{"compound": "MnCo5Al6", "space_group": "Cmmm", "method": "r2SCAN", "density [g/cm^3]": 6.01, "E_hull (compound itself excluded from the hull) [meV/atom]": 32, "cohesive energy per atom [eV per atom]": 4.50, "N(EF) [per eV per atom]": 0.24}
{"compound": "AlAsO4", "space_group": "I-4", "observed": "AlAsO4 (P3121): density 3.25 g/cm³", "method": "r2SCAN", "density [g/cm^3]": 2.80, "E_hull (compound itself excluded from the hull) [meV/atom]": 13}